First-principles data

Compound & Space group & Functional & Result & lab value \\
\hline
NbVO4 & I41md & PBE & net magnetic moment μ 0.33 μB/atom & - \\
cubic potassium germanium bromide & P2$_1$3, cubic & r2SCAN+rVV10 & volume per atom 36.2 Å3/atom & - \\
orthorhombic AgMg$_2$AlS$_4$ & Pmn2$_1$, orthorhombic & r2SCAN+rVV10 & volume per atom 21.8 Å3/atom & - \\
hexagonal Ba$_2$CoRuO$_6$ & P6$_3$mc, hexagonal & r2SCAN & formation energy -2.08 eV atom⁻¹ & - \\
TiTa3N2Cl & P-3m1 & PBE & volume per atom 14.8 Å3/atom & - \\
FeOCl & P42/m & r2SCAN+rVV10 & formation energy -1.44 eV atom⁻¹ & FeOCl (rhombic, Pmmn): formation enthalpy -408.4 kJ/mol, or -1.411 eV/atom (298 K) \\
LaNiPt4 & Cmmm & r2SCAN & net magnetic moment μ 0.17 μB/atom & - \\
marcasite LiO2 & Pnnm & r2SCAN & B$_0$ 54 GPa & - \\
tetragonal Ca$_6$Co$_9$Ni$_4$Sb & I4/mcm, tetragonal & r2SCAN & volume per atom 18.1 Å3/atom & - \\
rhombohedral Mg$_3$Cd$_4$TeS$_6$ & R3, rhombohedral & HSE06 & computed minimum direct energy gap 2.73 eV & - \\
tetragonal GdRu$_4$Si$_4$ & P4/nmm, tetragonal & PBE & net magnetic moment μ 0.00 μB/atom & - \\
hexagonal YAuAl & P$\bar{6}$m2, hexagonal & r2SCAN & net magnetic moment μ 0.00 μB/atom & - \\